Calculated properties

PET-OMat-S (machine-learned potential) run on Ca2AgZn (space group P4/mmm) (remark: without LO-TO splitting) finished: top zone-centre optical mode = 181 cm⁻¹
PET-OMat-S (machine-learned potential) run on In2AuNi2 (space group P3m1) (remark: without LO-TO splitting) finished: top zone-centre optical mode = 222 cm⁻¹
DFT-PBEsol run on RuTa5 (space group C2/m), [010] axis strained uniaxially by +3% (remark: without LO-TO splitting) finished: top zone-centre optical mode = 204 cm⁻¹
DFT (LDA) run on CrMo2W (space group F-43m), (001) plane strained biaxially by -2.25%, remaining dimensions unchanged (remark: without LO-TO splitting) finished: top zone-centre optical mode = 287 cm⁻¹
LDA+SOC run on Zr3TaC (space group Pm-3m), on the lattice of Ti3TaC (remark: without LO-TO splitting) finished: top zone-centre optical mode = 749 cm⁻¹
MACE-MPA-0 (machine-learned potential) run on Fe4RuHf (space group F-43m) (remark: without LO-TO splitting) finished: top zone-centre optical mode = 275 cm⁻¹
Stillinger-Weber (force field) run on HgZnSTe (space group R3m) (remark: without LO-TO splitting) finished: top zone-centre optical mode = 406 cm⁻¹
DFT-PBEsol run on TaNi6Ga (space group P-6m2) (remark: without LO-TO splitting) finished: top zone-centre optical mode = 288 cm⁻¹
DFT-PBEsol run on Sr2SeH2 (space group I4/mmm), +2.25% shear strain between [110] and [001] (remark: without LO-TO splitting) finished: top zone-centre optical mode = 929 cm⁻¹
DFT-PBEsol run on AlIn2Sc2N5 (space group R-3m), at 4.5 GPa (remark: without LO-TO splitting) finished: top zone-centre optical mode = 676 cm⁻¹
MACE-MPA-0 (machine-learned potential) run on Mg2Pb3S3Se2 (space group R-3m), +2% biaxial strain in the (10-10) plane (remark: without LO-TO splitting) finished: top zone-centre optical mode = 282 cm⁻¹
DFT-PBEsol run on AlCu2Ti (space group Fm-3m), [110] axis strained uniaxially by +3% (remark: without LO-TO splitting) finished: top zone-centre optical mode = 305 cm⁻¹
DFT-PBEsol run on Na2Te5 (space group C2/m) (remark: without LO-TO splitting) finished: top zone-centre optical mode = 145 cm⁻¹
hybrid DFT (HSE06) run on Bi2AuGa (space group R3m), at 3 GPa (remark: without LO-TO splitting) finished: top zone-centre optical mode = 189 cm⁻¹
hybrid DFT (HSE06) run on Ag2CdSiSe3Te (space group Cm), +3% biaxial strain in the (100) plane (remark: without LO-TO splitting) finished: top zone-centre optical mode = 393 cm⁻¹
HSE06+D3 run on AlCuTe2 (space group Pm), at 0.5 GPa (remark: doubtful; without LO-TO splitting) finished: top zone-centre optical mode = 358 cm⁻¹
PET-MAD-S 1.6 (machine-learned potential) run on ZnCuSr2 (space group R3m), [11-20] axis strained uniaxially by +3.6% (remark: without LO-TO splitting) finished: top zone-centre optical mode = 167 cm⁻¹
DFT-PBEsol run on Al2Pd (space group Fm-3m), (001) biaxial strain, ε = +3.6% (remark: without LO-TO splitting) finished: top zone-centre optical mode = 317 cm⁻¹
vdW-DF3-opt1 run on SeOF2 (space group P2_1/m), at 4 GPa (remark: without LO-TO splitting) finished: top zone-centre optical mode = 992 cm⁻¹
DFT (r2SCAN) run on Au2RbCsBr2F4 (space group Cm), at the lattice parameters of CsRbAu2Cl2F4 (remark: without LO-TO splitting) finished: top zone-centre optical mode = 581 cm⁻¹
DFT (r2SCAN) run on Al3CuAg2 (space group Cmmm), at the lattice parameters of Ru2CuAl3 (remark: without LO-TO splitting) finished: top zone-centre optical mode = 374 cm⁻¹
DFT (r2SCAN) run on TiCr2 (space group Fd-3m), +2.25% shear strain between [001] and [110] (remark: without LO-TO splitting) finished: top zone-centre optical mode = 411 cm⁻¹
DFT (r2SCAN) run on Ga4PNSb2 (space group Pmm2) (remark: without LO-TO splitting) finished: top zone-centre optical mode = 504 cm⁻¹
r²SCAN+D3(BJ) run on ordered BCl0.5Br2.5 (space group Pm), at 8 GPa (remark: without LO-TO splitting) finished: top zone-centre optical mode = 913 cm⁻¹